r2SCAN+U run on Cu1 Ge7 O32 V8 (Cm, monoclinic) finished: formation energy = -2.1 eV per atom
r2SCAN+rVV10 run on Cs5 Ga30 La2 Th10 (P6/mmm, hexagonal) finished: mean atomic volume = 28 A^3/atom
HSE06 run on Ag1 Au1 Ga1 In1 O4 (P2_1/m, monoclinic) finished: calculated E_g = 1.3 eV
r²SCAN run on Ba16 O23 Pt8 Se1 (Amm2, orthorhombic) finished: net spin moment = 0.0 μ_B/atom
band alignment (HSE06, as a correction to r2SCAN+rVV10) run on Li2SiTeS2 (Cmc21), (100) surface, against: water finished: minimum HSE06 band-edge margin of the lowest-energy surface for straddling the water redox potentials at neutral pH = 0.73 eV
r2SCAN+rVV10 run on ordered Hg0.8Cd0.2Te0.2Se0.8 (I-4m2, tetragonal) finished: density = 7.52 g/cm³, decomposition energy (negative if stable) = 23 meV atom⁻¹, energy of cohesion = 2.05 eV per atom, density of states at the Fermi energy = 0.01 per eV per atom
r2SCAN+U run on (001) Mn35 O40 Sb2 surface (P-1, triclinic), on: cation finished: E_ads(CO) on a metal or metalloid ion = -0.32 eV
r²SCAN run on Sc2Co3Ga (R-3m) finished: formation energy = -0.4 eV per atom
r²SCAN run on Mo1 O6 Sc2 (P321, trigonal) finished: formation energy = -3.1 eV per atom
r2SCAN+U run on Cu1 Mg11 Ni12 O24 (C2/m, monoclinic) finished: mean atomic volume = 9 A^3/atom
r²SCAN run on (001) marcasite-type CoN2 surface finished: surface energy = 1.5 J/m2
r²SCAN run on ordered Sr0.25Ca0.75Zr4C3N2 (R-3m, rhombohedral) finished: decomposition energy (negative if stable) = 26 meV atom⁻¹, energy of cohesion = 7.00 eV per atom, density of states at the Fermi energy = 0.07 per eV per atom
the study of doping limits (r2SCAN, against HSE06's band edges) run on Ag1 O6 Ta1 Te1 (P312, trigonal) finished: p-type Fermi-level pinning energy above the valence-band maximum = 1.52 eV, n-type Fermi-level limit below E_C = 0.67 eV, lower of the n-type and p-type doping limits = 0.67 eV
LDA against the same mixture relaxed again run on C8 Hf2 Sc4 Sn1 Ta4 (P2/m, monoclinic), compare: mixture finished: LDA decomposition energy (compound minus competing-phase mixture) = 58 meV atom⁻¹
r²SCAN run on Hg1 Nb1 Ta1 (P4/nmm, tetragonal) finished: shear elastic modulus = 27 GPa, E-modulus = 75 GPa
r²SCAN run on 2H-BaMnO3 (P63/mmc) finished: density = 5.88 g/cm³, decomposition energy (negative if stable) = -29 meV atom⁻¹, energy of cohesion = 5.38 eV per atom; vs measured: BaMnO3 (β, hexagonal, P63/mmc): density 6.11 g/cm³ (X-ray density)
r²SCAN run on C4 Ti3 W1 (R-3m, rhombohedral) finished: incompressibility = 297 GPa
r²SCAN run on RbCuPtS3 (P-31m), elements: metals finished: lowest antisite pair formation energy = 2.39 eV
r²SCAN run on (10-1) Ag5 In5 O48 S12 Tl2 surface (P2/m, monoclinic) finished: surface energy = 0.4 J/m2
r²SCAN run on (12-32) Ba4 Ge19 Zn4 surface (R3c, rhombohedral) (remark: may be polar) finished: surface energy = 0.8 J/m2
r2SCAN+rVV10 run on Bi1 Ca1 Pt1 (F-43m, cubic) finished: mean atomic volume = 25 A^3/atom
r²SCAN run on Be1 O3 Si1 (Cc, monoclinic) finished: density = 2.68 g/cm³, decomposition energy (negative if stable) = 92 meV atom⁻¹, energy of cohesion = 6.32 eV per atom
r²SCAN run on Ag11 F72 I1 V12 (P2/m, monoclinic) finished: mean atomic volume = 15 A^3/atom
r²SCAN run on Fe1 Rh2 Sc1 (Fm-3m, cubic) finished: net spin moment = 1.1 μ_B/atom